Simulation summary

Q: What does transition-state theory on r2SCAN+rVV10 give for tetrakis(tert-butoxo)hafnium adsorbed on SiC (4H polytype, (0001) surface, one H bound to each top Si) (surface cell area 1.56 nm², p = 10 Pa) (remark: not checked against measurements; on the hexagonally stacked one of this polytype's two terraces)?
A: The log10 of the fractional coverage of physisorbed or chemisorbed intact molecules in equilibrium with the gas at 250 °C, not counting reactions is -9.2.

Q: What does transition-state theory on optB88-vdW//r2SCAN+rVV10 give for methoxo(methyl)bis(methylcyclopentadienyl)hafnium adsorbed on low-cristobalite SiO2(101) carrying 4.9 Si-H moieties per nm² (surface cell area 1.63 nm², p = 10 Pa) (remark: not checked against measurements)?
A: The log10 of the fractional coverage of physisorbed or chemisorbed intact molecules in equilibrium with the gas at 250 °C, not counting reactions is -7.1.

Q: What does transition-state theory on HSE06-D3(BJ)//r2SCAN+rVV10 give for H2 adsorbed on hydroxylated monoclinic ZrO2(-111), with 4.5 bridging OH per nm², carrying the product of O-H* + Ru(EtCp)(NC4H4) → O-Ru(EtCp)* + pyrrole (1.33 nm² cell, gas at 10 Pa) (remark: not checked against measurements; the precursor's own reaction is doubtful)?
A: The log10 of the fractional coverage of physisorbed or chemisorbed intact molecules in equilibrium with the gas at 250 °C, not counting reactions is -7.9.

Q: What does transition-state theory on optB88-vdW//r2SCAN+rVV10 give for dicarbonyl(cyclopentadienyl)(ethyl)ruthenium adsorbed on a full inhibitor layer of bis(dimethylamino)dimethylsilane (bound by SiMe2(NMe2)2 → SiC4H12N* + C2H6N*; 1.1 per nm²) on clean TiN(100) (surface cell area 1.78 nm², p = 10 Pa) (remark: not checked against measurements; its electronic state is in doubt; with estimated vibrations)?
A: The log10 of the fractional coverage of physisorbed or chemisorbed intact molecules in equilibrium with the gas at 250 °C, not counting reactions is -5.4.